Within PET-OMat-S (machine-learned potential), Ta2CrMn2V (C2/m) (remark: without LO-TO splitting) is found to have a highest optical phonon frequency at Γ of 384 cm⁻¹. AuGaS<sub>2</sub> (I-42d, #122) was studied in DFT-PBEsol (remark: without LO-TO splitting), where its highest optical phonon frequency at Γ equals 347 cm⁻¹. ordered Si<sub>1.5</sub>Sn<sub>0.5</sub>O<sub>3</sub> (R-3m, #166) was studied in DFT-PBEsol (remark: without LO-TO splitting), where its highest optical phonon frequency at Γ equals 792 cm⁻¹. Ni3In2Ge (P6/mmm) (on the lattice of Ni3In2Sn) was studied in HISS (remark: without LO-TO splitting), where its highest optical phonon frequency at Γ equals 261 cm⁻¹. Within DFT-PBEsol, ordered In<sub>0.5</sub>Ga<sub>0.5</sub>BN<sub>2</sub> (I-42m, #121) (at 4.5 GPa) (remark: without LO-TO splitting) is found to have a highest optical phonon frequency at Γ of 912 cm⁻¹. Within DFT (r2SCAN), Ir<sub>4</sub>Ga<sub>4</sub>AlB (C2/m, #12) (remark: without LO-TO splitting) is found to have a highest optical phonon frequency at Γ of 712 cm⁻¹. Rb2InBiI6 (R3) (at 2 GPa) was studied in DFT-PBEsol (remark: without LO-TO splitting), where its highest optical phonon frequency at Γ equals 126 cm⁻¹. AlCl2I (C2/m) was studied in r²SCAN+D3(BJ) (remark: without LO-TO splitting), where its highest optical phonon frequency at Γ equals 551 cm⁻¹. Within DFT (LDA), CsKBr2 (Fm-3m) (remark: without LO-TO splitting) is found to have a highest optical phonon frequency at Γ of 91 cm⁻¹. Within PET-OMat-S+D3(BJ) (machine-learned potential), hafnium tungstate (P-3m1, #164) (remark: without LO-TO splitting) is found to have a highest optical phonon frequency at Γ of 1016 cm⁻¹. SrMgPtGe<sub>2</sub> (I-4m2, #119) (+2.25% biaxial strain in the (001) plane, other dimensions held) was studied in DFT (r2SCAN) (remark: without LO-TO splitting), where its highest optical phonon frequency at Γ equals 276 cm⁻¹. Sr2CN2F2 (P-3m1) (-0.5% uniaxial strain along [1-100]) was studied in DFT (r2SCAN) (remark: without LO-TO splitting), where its highest optical phonon frequency at Γ equals 2121 cm⁻¹. Within PET-OMAD-S (machine-learned potential), zinc-blende magnesium selenide (at 1 GPa) (remark: without LO-TO splitting) is found to have a highest optical phonon frequency at Γ of 275 cm⁻¹. Zr3In2Si (P4/mmm) was studied in PET-OMat-S (machine-learned potential) (remark: without LO-TO splitting), where its highest optical phonon frequency at Γ equals 326 cm⁻¹. Ag<sub>2</sub>Au (I4/mmm, #139) was studied in EAM (force field) (remark: without LO-TO splitting), where its highest optical phonon frequency at Γ equals 149 cm⁻¹. In6GaP3As4 (R3m) was studied in DFT-PBEsol (remark: without LO-TO splitting), where its highest optical phonon frequency at Γ equals 344 cm⁻¹. Within HSE06+D3, H4SnNCl3 (R3) (at 4.5 GPa) (remark: without LO-TO splitting) is found to have a highest optical phonon frequency at Γ of 3455 cm⁻¹. Within hybrid DFT (HSE06), Ni<sub>3</sub>AuSn<sub>2</sub> (P-3m1, #164) (remark: without LO-TO splitting) is found to have a highest optical phonon frequency at Γ of 214 cm⁻¹. Ta3Te (Pm-3n) was studied in SevenNet-l3i5 (machine-learned potential) (remark: without LO-TO splitting), where its highest optical phonon frequency at Γ equals 196 cm⁻¹. Within DFT (r2SCAN), In6P4SbAs (Cm) (+3% biaxial strain in the (010) plane, other dimensions held) (remark: without LO-TO splitting) is found to have a highest optical phonon frequency at Γ of 295 cm⁻¹. Within PET-MAD-S 1.6 (machine-learned potential), LaAgCuGa<sub>3</sub> (P-6m2, #187) (remark: without LO-TO splitting) is found to have a highest optical phonon frequency at Γ of 216 cm⁻¹. NbPt (P2/m) (on the lattice of NbCu) was studied in PET-OMat-S (machine-learned potential) (remark: without LO-TO splitting), where its highest optical phonon frequency at Γ equals 270 cm⁻¹. Within rVV10, GeSbSe<sub>3</sub> (R-3, #148) (+0.5% uniaxial strain along [1-100]) (remark: without LO-TO splitting) is found to have a highest optical phonon frequency at Γ of 294 cm⁻¹. Within DFT (r2SCAN), PbGe<sub>5</sub> (P6<sub>3</sub>mc, #186) (remark: without LO-TO splitting) is found to have a highest optical phonon frequency at Γ of 269 cm⁻¹.